First-principles data

thermal atomic layer deposition of rhodium on Rh(111) from alternating pulses of Rh(EtCp)(cod) and HCOOH, doses: 10 Pa for 2 s then 100 Pa for 10 s, with 5 s purges, cod: 1,5-cyclooctadiene; a mean-field microkinetic model on optB88-vdW//rev-vdW-DF2 (worse than guessing on published processes) (remark: this model missed its lab check; the model has no sink for the precursor's carbon, so any that stays limits growth; no growth of Rh, with solid C favoured; that may be false, as this functional puts deposition too far uphill; not yet steady); net Rh GPC at 100 °C 0.00 atoms/nm²
thermal ALD of RhSi on Si-terminated MnP-type RhSi(011) (axes b < a < c) from Rh(acac)(CO)2, then SiH2Cl2, doses: 10 Pa for 2 s then 100 Pa for 10 s, with 5 s purges, acac: acetylacetonate; a mean-field microkinetic model on RPBE//rev-vdW-DF2 (worse than guessing on published processes) (remark: this model missed its lab check; growth from the precursor alone may be false; the precursor already loosens a ligand as it lands; the model has no sink for the precursor's carbon, so any that stays limits growth; some by-products' volatility is assumed; no growth of RhSi, with solid C favoured; that may be false, as this functional puts deposition too far uphill; not yet steady); net Rh GPC at 100 °C 0.011 atoms/nm²; net Si GPC at 100 °C 0.0053 atoms/nm²